Simulation summary

r2SCAN run on SrGa4O7 (C2/c, no. 15), neutral O vacancy finished: change in net spin moment caused by a single vacancy = 0.00 Bohr magnetons
PBEsol Born-Oppenheimer dynamics run on Hg displaced from its lattice site in GaSb at −1.1% strain finished: threshold displacement energy (TDE) = 4.55 eV
PBEsol run on Ca contact to GaP(110) with 3 monolayers of interfacial MgS finished: log10 of the midgap density of states = 12.44 per eV and cm², work of separation = 1.45 J/m2, FLP factor S = 0.37
HSE06 run on Sr2BiGaO6 (I4/m, no. 87) finished: computed E_g = 1.76 eV
r2SCAN run on LiBa3Tb8Pd4O20 (P1, no. 1) finished: average volume per atom = 13.9 A^3/atom
r²SCAN+rVV10 run on HfO(TeO3) (P2_1/c, no. 14) finished: volumetric mass density = 8.03 g/cm3, energy relative to competing phases = 43 meV atom⁻¹, cohesive energy (E_coh) = 5.89 eV/atom
r²SCAN+rVV10 run on HgTh(AsO4)2 (I-4) finished: average electron effective mass = 0.37 m_0
r²SCAN+rVV10 run on Rb2Te2S (Cc, no. 9) finished: magnetic moment per atom = 0.00 μB per atom